Crystal	Functional	Remark	Result
cyclic adsorbate cyclo[C(CHC)CCCHCH] on a Ru(0001) slab	optB88-vdW//rev-vdW-DF2	the same calculation in rev-vdW-DF2 missed its lab check	formation energy (against CH4(g) and H2(g)) 7.65 eV
CHCO/Rh(111) adsorption system	optB88-vdW//rev-vdW-DF2	the same calculation in rev-vdW-DF2 missed its lab check	formation energy (against CH4(g), H2O(g) and H2(g)) 2.41 eV